Calculated properties

InAl₂N₃ (P3m1, trigonal)
functional: DFT (PBE)
ΔEf: -0.75 eV per atom

NaLiTa₂O₆ (R3, rhombohedral)
functional: r2SCAN+rVV10
remark: doubtful: it includes the strain energy of another functional's geometry
ΔEf: -2.93 eV per atom

AlSc2N3 (C2/m)
functional: DFT (PBEsol)
remark: doubtful: it includes the strain energy of another functional's geometry
ΔEf: -1.74 eV per atom

Sn3GeS2Se6, sheet
functional: PET-MAD-S 1.6 (machine-learned potential)
ΔEf: -0.34 eV per atom

NiCu6 (C2/m)
functional: DFT (PBE)
ΔEf: 0.00 eV per atom

CsRbTl2Bi4O8 (C2)
functional: MACE-MPA-0 (machine-learned potential)
ΔEf: -1.29 eV per atom

Co4HfZrGe4 (Cmmm)
functional: DFT (PBE)
ΔEf: -0.38 eV per atom

TaW₂MoS₈ (Pmm2, orthorhombic)
functional: r2SCAN+D3(BJ)
ΔEf: -1.08 eV per atom

Ge₂SnSiO₈ (P1, triclinic)
functional: DFT (PBEsol)
ΔEf: -1.86 eV per atom

K₄Mg₃NiF₁₂ (Im3̄m, cubic)
functional: DFT (PBEsol)
ΔEf: -3.00 eV per atom

PdAuSn₈ (C222, orthorhombic)
functional: RPBE
remark: doubtful: it includes the strain energy of another functional's geometry
ΔEf: -0.12 eV per atom

In₄Ga₂As₂PSb₃ (C2, monoclinic)
functional: DFT (PBEsol)
ΔEf: -0.14 eV per atom